Computed values

| crystal | system | theory | remark | net Bader charge per area of the lower Ag [e/nm²] | net Bader charge per area of the upper Ru [e/nm²] |
|---|---|---|---|---|---|
| the fcc Ag(111) / hcp Ru(0001) junction | listed from the bottom up, matched at 12:13 surface cells, strained by up to 1.6%, each crystal's close-packed rows turned from the last one's by 16° | r2SCAN | an idealized interface | -0.4 | 0.4 |